{"compound": "Zr-Cu-Zn compound Zr₃CuZn₂", "space_group": "P4/mmm, tetragonal", "method": "MACE-MPA-0 (machine-learned potential)", "C44 [GPa]": 66.78, "Poisson's ratio ν_H in the Hill approximation": 0.329, "speed of sound (longitudinal, polycrystalline) [km/s]": 4.673, "polycrystalline transverse sound velocity [km/s]": 2.360, "Debye temperature Θ_D from the average sound velocity [K]": 299.7}
{"compound": "Y-Ti-Al compound YTiAl", "space_group": "P4/nmm, tetragonal", "method": "optB88-vdW", "volume per atom [Å³ per atom]": 22}
{"compound": "Ti-Ru-Rh compound TiRu₆Rh", "space_group": "Fm3̄m, cubic", "method": "DFT (PBEsol)", "volume per atom [Å³ per atom]": 14}
{"compound": "scandium oxide Sc₂O", "space_group": "P6₃mc, hexagonal", "method": "DFT (PBEsol)", "remark": "without LO-TO splitting", "highest Γ-point phonon frequency [cm^-1]": 430}